| Crystal | Space group | System | Theory | Remark | Substitution energy [eV] |
|---|---|---|---|---|---|
| ScOF | P4₁2₁2 | S(O) center, 1 in 16 | hybrid DFT (HSE06) | - | 4.09 |
| Sr₂RhGa | R3m | Li(Ga) center, 1 in 7 | r²SCAN+SOC | doubtful: it includes the strain energy of another functional's geometry | 1.31 |
| EuI₂ | Pbca | Te(I) center (3-fold site), 1 in 16 | MACE-MPA-0+D3(BJ) (machine-learned potential) | - | 1.52 |
| V2Pt2S3Se5 | Cm | Te substituting for S (site 2 of 3), 1 in 6 | r²SCAN+rVV10 | doubtful: it includes the strain energy of another functional's geometry | 0.83 |